According to TM, a 2D sheet of ZrSeTe in C2/m (1 layer) has a DOS within ~0.2 eV of EF of 0.134 states/eV per atom.
At the HISS level, Ti4Nb4Rh in I4/mmm shows a DOS within ~0.2 eV of EF of 1.067 states/eV per atom.